LAK on r²SCAN geometries run on low-density amorphous InGaZnO4 (5.53 g/cm³), O atom (bonded to 3 In and 1 Ga; 3.36 Å from the defect) at an O vacancy holding one H (charge +1; as H on metal; the missing O was bonded to 3 In and 1 Ga; nearest metals Ga at 1.9 Å, In at 2.5 Å, In at 2.5 Å, In at 2.6 Å and Ga at 3.3 Å) (remark: such values missed their lab check; a learned potential made the glass) finished: C_Q(¹⁷O) = -1.93 MHz